Computed values

crystal  space group  case  theory  remark  result
Mg<sub>6</sub>HfO<sub>8</sub>  Fm-3m, #225  -  AM05  -  atomic volume 11 Å³/atom
Co<sub>2</sub>Cu<sub>2</sub>Al  I4/mmm, #139  -  DFT-r2SCAN  doubtful: it relaxed to a cell whose proportions differ from the given one's by over 8%  formation energy -0.1 eV atom⁻¹
AgAlSiS<sub>4</sub>  I-4, #82  +1% biaxial strain in the (001) plane, other dimensions held  r²SCAN+D4  -  lowest ω<sub>opt</sub>(Γ) (< 0 if imaginary) 65.16 cm^-1; ⟨ε<sub>∞</sub>⟩ 4.942; static refractive index n(0) averaged over directions 2.223; birefringence Δn (n<sub>e</sub> − n<sub>o</sub>) -0.017
MnRuNiGa  I-4m2  -  DFT-HSE06  -  atomic volume 13 Å³/atom
VIn<sub>2</sub>F<sub>4</sub>  I4/mmm, #139  -  DFT-PBEsol  -  atomic volume 17 Å³/atom
SrMgSbH  P3m1, #156  -  MACE-MPA-0 (machine-learned potential)  -  compression modulus 28 GPa
MgHfIr2  Fm-3m  -  DFT-PBEsol  -  formation energy -0.8 eV atom⁻¹
CaMg  Pm-3m, #221  -  r²SCAN+rVV10  -  atomic volume 31 Å³/atom